DFT (r2SCAN) gives Rb2PdAsP (P21/m, No. 11) (remark: doubtful) a static dielectric constant ε_0 of 11.0.